Calculated properties

(2×2)-O_fcc/Ir(111) at θ_O = 0.25, C atom (bonded to 3 H and N; one of 2 alike) of intact adsorbed HNMe2, θ = 0.98 nm⁻² / r²SCAN ΔSCF on r²SCAN+rVV10 geometries (remark: its lab check passed, but had no case like this) / core-level C 1s binding energy (from the Fermi level, calibrated to one measured line): 285.21 eV
gaseous Zr(vinyl)4, name: tetravinylzirconium / binary-encounter-Bethe (BEB) theory on Hartree-Fock orbitals with an ωB97M-V threshold (remark: not checked against measurements; Hartree-Fock's electronic state may differ from DFT's) / total electron-impact ionization cross section at 70 eV: 24.5 Å² / total electron-impact ionization cross section at 100 eV: 23.6 Å² / total electron-impact ionization cross section at 200 eV: 18.4 Å² / total electron-impact ionization cross section at 500 eV: 10.7 Å² / total electron-impact ionization cross section at 1000 eV: 6.45 Å²
ZnInGaO4 (R3m), Er on Ga's site, ordered model, neutral, 1e20 defects/cm³ / HSE06 (partly with r²SCAN force constants) + T-matrix and Boltzmann transport (remark: the same calculation in r2SCAN missed its lab check; the real, disordered material conducts heat much less well) / mean phonon-defect scattering rate from the mass change alone (0.5 THz): 0.011 ns⁻¹ / mean phonon-defect scattering rate from the mass change alone (1 THz): 0.18 ns⁻¹ / mean phonon-defect scattering rate from the mass change alone (1.5 THz): 1.1 ns⁻¹ / mean phonon-defect scattering rate from the mass change alone (2 THz): 4.4 ns⁻¹ / mean phonon-defect scattering rate from the mass change alone (3 THz): 9.0 ns⁻¹ / mean phonon-defect scattering rate from the mass change alone (4 THz): 46 ns⁻¹
free-standing (100) slab of polar orthorhombic (Pca21) ZrO2 with 2 cation layers, polar axis ∥ c, double-sided H2O adsorption at 2 per 26 Å² per face / HSE06 on r²SCAN+rVV10 geometries (remark: the same calculation in r2SCAN+rVV10 missed its lab check) / surface energy (mean of both faces, relative to the crystal and free H2O at 0 K): 0.0 J/m²
H-containing amorphous SiBCN (8 at.% H, simulated as Si28B24N54C8H10), one Ar atom, at one cell's bottleneck, in a ring of 5 Si, 4 B, 1 C and 8 N atoms, centred 1.71 Å from the nearest atom of the undisturbed glass, closest contact Ar to H 1.91 Å, at the transition state / r²SCAN+rVV10 (remark: the glass is a bond-switching model) / Bader charge of Ar: -0.01 e / largest displacement of an atom of the glass: 0.22 Å / strain energy of the glass: 0.17 eV
gas-phase dissociative ionization e⁻ + FeCpCl → FeCl + Cp⁺ + 2 e⁻ / PBE0-D3(BJ)//ωB97X-D3(BJ) (remark: not checked against measurements; a ground state's spin is unsure) / thermochemical threshold energy at 0 K: 11.97 eV
gas-phase reaction InCp3 + H2O → InCp2(OH) + CpH / transition-state theory on ωB97M-V//PBE0-D3(BJ) (remark: not checked against measurements; the saddle lies below the separated products; the barrier from the reactants' complex may be much higher) / log10 of the rate per molecule in s⁻¹ under 100 Pa of the co-reactant (200 °C): -1.2 / log10 of the rate per molecule in s⁻¹ under 100 Pa of the co-reactant (300 °C): -0.8 / log10 of the rate per molecule in s⁻¹ under 100 Pa of the co-reactant (400 °C): -0.5
N at the Σ11 (113)[1-10] symmetric tilt grain boundary in fcc Rh, interstitial, 8.35 solute atoms per nm² / LAK + Landauer transport (remark: the same calculation in r2SCAN missed its lab check on pure metals' clean boundaries; may not be converged) / specific resistance added to the clean boundary's: 0.328 fΩ m² / specific resistance: 0.514 fΩ m² / mean electron reflection probability: 55.0 % / Landauer conductance per area: 1.071 ×10¹⁵ S/m²